Calculated properties

cubic CsF(100)/cubic BaF2(110) heterostructure | r2SCAN+rVV10 with HSE06 band edges | valence band lineup (CsF measured from BaF2): 1.10 eV | conduction band lineup (CsF measured from BaF2): -0.391 eV
rhombohedral MgTiO3(0001)/rhombohedral ZnTiO3(0001) heterostructure | r2SCAN+rVV10 with HSE06 band edges | valence band lineup (MgTiO3 measured from ZnTiO3): -0.0516 eV | conduction band lineup (MgTiO3 measured from ZnTiO3): 0.454 eV
cubic BaF2(110)/tetragonal CdZnTe2(100) [zincblende (110)] heterostructure | r2SCAN+rVV10 with HSE06 band edges | valence band lineup (BaF2 measured from CdZnTe2): -4.44 eV | conduction band lineup (BaF2 measured from CdZnTe2): 2.87 eV
Fm-3m LiCl(100) on Immm Rb2PtS2(001) | r2SCAN+rVV10 with HSE06 band edges | valence band lineup (LiCl measured from Rb2PtS2): -3.29 eV | conduction band lineup (LiCl measured from Rb2PtS2): 2.20 eV
cubic NaCl(100)/cubic GaAs(110) heterostructure, coincidence cell 2 | r2SCAN+rVV10 with HSE06 band edges | valence band lineup (NaCl measured from GaAs): -3.67 eV | conduction band lineup (NaCl measured from GaAs): 1.71 eV
P2/c MgWO4(010) on Fm-3m Li2S(111) | r2SCAN+rVV10 with HSE06 band edges | valence band lineup (MgWO4 measured from Li2S): -2.93 eV | conduction band lineup (MgWO4 measured from Li2S): -2.44 eV
cubic ZnS(100)/rhombohedral CdCN2(01-12) heterostructure | r2SCAN+rVV10 with HSE06 band edges | valence band lineup (ZnS measured from CdCN2): 0.265 eV | conduction band lineup (ZnS measured from CdCN2): 0.0715 eV
cubic MgS(100)/tetragonal Ca2ZnN2(001) heterostructure, coincidence cell 2 | r2SCAN+rVV10 with HSE06 band edges | valence band lineup (MgS measured from Ca2ZnN2): -2.29 eV | conduction band lineup (MgS measured from Ca2ZnN2): -0.0514 eV
orthorhombic CaCl2(100)/monoclinic BiSe2(10-1) heterostructure, coincidence cell 2 | r2SCAN+rVV10 with HSE06 band edges | valence band lineup (CaCl2 measured from BiSe2): -2.87 eV | conduction band lineup (CaCl2 measured from BiSe2): 3.23 eV
Pnma CaSc2O4(001) on Fm-3m PbTe(100) | r2SCAN+rVV10 with HSE06 band edges | valence band lineup (CaSc2O4 measured from PbTe): -2.56 eV | conduction band lineup (CaSc2O4 measured from PbTe): 2.25 eV
tetragonal SnF4(001)/cubic InP(100) heterostructure | r2SCAN+rVV10 with HSE06 band edges | valence band lineup (SnF4 measured from InP): -4.26 eV | conduction band lineup (SnF4 measured from InP): -0.0986 eV
cubic BaTe(100)/rhombohedral RbDyO2(10-14) heterostructure, coincidence cell 2 | r2SCAN+rVV10 with HSE06 band edges (remark: 4f levels left out) | valence band lineup (BaTe measured from RbDyO2): 1.17 eV | conduction band lineup (BaTe measured from RbDyO2): -1.82 eV
cubic Si(110)/orthorhombic InGaN2(100) [wurtzite (11-20)] heterostructure | r2SCAN+rVV10 with HSE06 band edges | valence band lineup (Si measured from InGaN2): 0.943 eV | conduction band lineup (Si measured from InGaN2): 0.465 eV
Pnma CaSnO3(100) on I-42d CuInS2(110) | r2SCAN+rVV10 with HSE06 band edges | valence band lineup (CaSnO3 measured from CuInS2): -2.48 eV | conduction band lineup (CaSnO3 measured from CuInS2): 0.539 eV
cubic Ge(110)/cubic SiGe(110) heterostructure | r2SCAN+rVV10 with HSE06 band edges | valence band lineup (Ge measured from SiGe): 0.455 eV | conduction band lineup (Ge measured from SiGe): 0.118 eV
orthorhombic CaSnO3(010)/double perovskite Ca3WO6(001) heterostructure | r2SCAN+rVV10 with HSE06 band edges | valence band lineup (CaSnO3 measured from Ca3WO6): -0.129 eV | conduction band lineup (CaSnO3 measured from Ca3WO6): -0.540 eV